When antipolar orthorhombic (Pbca) ZrO2 with La on 6.25% of the cation sites and compensating vacancies on 1.56% of the O sites (clamped to the polar phase's (001) plane at +3% biaxial strain, in its own lowest orientation, one quasi-random Zr30La2O63 cell) is calculated with r²SCAN+rVV10, the La effective coordination number is 6.4, the average bond length of La is 2.412 Å, the Zr effective coordination number is 6.6, the average bond length of Zr is 2.166 Å, the O effective coordination number is 3.3 and the average bond length of O is 2.169 Å. When antipolar Pbca-HfO2 with 12.5% of the host cations replaced by lanthanum and 3.12% of the oxygen sites left vacant to compensate (clamped to the polar phase's (111) plane at 0% biaxial strain, in its own lowest orientation, one quasi-random Hf28La4O62 cell) is calculated with r²SCAN+rVV10, the La effective coordination number is 7.0, the average bond length of La is 2.420 Å, the Hf effective coordination number is 6.5, the average bond length of Hf is 2.129 Å, the O effective coordination number is 3.2 and the average bond length of O is 2.140 Å.